Q: What does ωB97X-D3(BJ) give for the gas-phase insertion Pt(CH3)3Cp + SiF2 → Pt(SiF2CH3)(CH3)2Cp?
A: The reacting Pt-C bond length in reactant 1 is 2.05 angstrom, the Mayer bond order of the reacting Pt-C bond in the first reactant is 0.94 and the q_Hirshfeld(Pt) in the first reactant is 0.49 e.

Q: What does ωB97X-D3(BJ) give for the transition state of the gas-phase protolysis Pt(CH3)3Cp + HCOOH → Pt(HCOO)(CH3)3 + CpH (singlet path)?
A: The Pt-C distance (breaking bond) is 2.40 angstrom, the MBO(Pt–C) for the breaking bond is 0.67, the H-O distance (breaking bond) is 1.25 angstrom, the MBO(H–O) for the breaking bond is 0.42, the distance between the Pt and O atoms of the bond being made is 2.19 angstrom and the Mayer bond index for the forming Pt-O bond is 0.34.

Task: estimate the ωB97X-D3(BJ) result for the transition state of the gas-phase ligand exchange Pt(CH2CHCH2)2 + Ga(CH3)3 → Pt(CH2CHCH2)(CH3) + Ga(CH2CHCH2)(CH3)2 (singlet path).
Answer: Pt-C distance (breaking bond) 2.13 angstrom, MBO(Pt–C) for the breaking bond 1.29, Ga-C distance (breaking bond) 2.35 angstrom, MBO(Ga–C) for the breaking bond 0.45, distance between the Pt and C atoms of the bond being made 2.23 angstrom and Mayer bond index for the forming Pt-C bond 0.59

Task: estimate the ωB97X-D3(BJ) result for the ligand-exchange pathway from Pt(CH₂CHCH₂)₂ + Si₂H₆ to PtH(CH₂CHCH₂) + CH₂CHCH₂SiH₂SiH₃ in the gas phase.
Answer: reacting Pt-C bond length in reactant 1 2.11 angstrom, Mayer bond order of the reacting Pt-C bond in the first reactant 1.77, q_Hirshfeld(Pt) in the first reactant 0.27 e, separation between the Si and H atoms of the second reactant's reacting bond 1.49 angstrom, Mayer bond order of the reacting Si-H bond in the second reactant 0.95 and Hirshfeld charge of the reacting Si atom in the second reactant 0.2 e

Task: estimate the ωB97X-D3(BJ) result for the TS of the ligand exchange Pt(CH₂CHCH₂)₂(g) + Si₂H₆(g) → PtH(CH₂CHCH₂)(g) + CH₂CHCH₂SiH₂SiH₃(g) (singlet path, step 2 of 2).
Answer: distance between the Pt and C atoms whose bond is broken in the reaction 2.22 angstrom, Pt-C MBO (bond broken on reaction) 0.39, distance between the Si and H atoms whose bond is broken in the reaction 2.83 angstrom, Si-H MBO (bond broken on reaction) 0.02, Pt-H internuclear distance for the bond formed in going from reactants to products 1.59 angstrom and Pt-H Mayer bond order (bond formed by the reaction) 0.89

Q: What does ωB97X-D3(BJ) give for the exit-channel complex of the gas-phase PtH(CH₃)(CO)₂ + BH₃ → PtH₂(CO)₂ + BH₂CH₃ ligand exchange (singlet)?
A: The distance between the Pt and C atoms whose bond is broken in the reaction is 3.47 angstrom, the Pt-C MBO (bond broken on reaction) is 0.00, the distance between the B and H atoms whose bond is broken in the reaction is 1.33 angstrom, the B-H MBO (bond broken on reaction) is 0.57, the Pt-H internuclear distance for the bond formed in going from reactants to products is 1.84 angstrom and the Pt-H Mayer bond order (bond formed by the reaction) is 0.35.